Calculated properties

| Formula | Functional | Remark | Result |
|---|---|---|---|
| single Re atom on a freestanding h-BN monolayer with a tetravacancy made by removing one nitrogen atom and its three nearest neighbours | HSE06+rVV10 on r2SCAN+rVV10 geometries | the same calculation in r2SCAN+rVV10 missed its lab check | relative energy of the deepest site (zero: adatom on pristine sheet) -9.46 eV |
| free-standing monolayer 1H-MoS2 with a 21.8°, Mo-Mo-bonded 5-7 tilt boundary and one adsorbed Re atom | HSE06+rVV10 on r2SCAN+rVV10 geometries | the same calculation in r2SCAN+rVV10 missed its lab check; the saddle is unconfirmed | ΔE_TS for passing through the sheet (ref. adatom on pristine sheet) -4.40 eV |